{"compound": "Pd2CeCaAs2", "space_group": "P-3m1", "method": "PET-OMat-S (machine-learned potential)", "V/N [A^3/atom]": 21.2}
{"compound": "Cd3BaO4", "space_group": "Cmmm", "method": "vdW-DF2", "V/N [A^3/atom]": 16.6}
{"compound": "FeWV6", "space_group": "Amm2", "method": "hybrid DFT (HSE06)", "electronic density of states near the Fermi level (within about 0.2 eV) [states/eV per atom]": 0.714}
{"compound": "In2Al3Y3N8", "space_group": "P2/m", "method": "LAK", "CBM effective mass [m0]": 0.77}
{"compound": "Sc2CoIn8", "space_group": "P4/mmm", "method": "PET-OMat-S (machine-learned potential)", "formation energy per atom [eV per atom]": -0.23}
{"compound": "MnTaSe5", "space_group": "P21/m", "system": "ferromagnetic configuration", "method": "r2SCAN+rVV10", "electronic density of states near the Fermi level (within about 0.4 eV) [states/eV per atom]": 0.262, "spin polarisation in the vicinity of the Fermi level [%]": 63.26, "maximum local spin moment [μB]": 3.788}
{"compound": "L12 PtNi3", "space_group": "Pm-3m", "system": "+3.6% shear strain between [110] and [001]", "method": "TPSS", "electronic density of states near the Fermi level (within about 0.2 eV) [states/eV per atom]": 1.479, "⟨v_F⟩ [10⁵ m/s]": 2.600, "spin polarisation in the vicinity of the Fermi level [%]": -66.02, "maximum local spin moment [μB]": 0.722, "energy relative to the unstrained structure [meV atom⁻¹]": 6.658, "shear stress [GPa]": 5.072}
{"compound": "SrLi2GeS3Se", "space_group": "Cm", "method": "hybrid DFT (HSE06)", "calculated E_g^dir [eV]": 2.975, "directionally averaged hole effective mass (harmonic mean) [m0]": 0.780}
{"compound": "Ga5Sn3", "space_group": "P4/mmm", "method": "PET-OMAD-S (machine-learned potential)", "lowest ω_opt(Γ) (< 0 if imaginary) [cm^-1]": 25.22}
{"compound": "V2Sn2S7Se", "space_group": "P3m1", "system": "on the lattice of Nb2Sn2S7Se", "method": "r2SCAN+rVV10", "maximum local spin moment [μB]": 1.304}
{"compound": "AlInV4C2", "space_group": "P-6m2", "system": "under 3 GPa pressure", "method": "SOGGA", "electronic density of states near the Fermi level (within about 0.2 eV) [states/eV per atom]": 0.575}
{"compound": "GaIn4CuO8", "space_group": "F-43m", "method": "MACE-MPA-0 (machine-learned potential)", "isotropic shear modulus μ (Hill approximation) [GPa]": 48.70, "Hill-averaged Young's modulus [GPa]": 128.9, "elastic constant C11 [GPa]": 174.2, "elastic constant C12 [GPa]": 95.90, "elastic constant C44 [GPa]": 56.34, "ν_VRH": 0.324}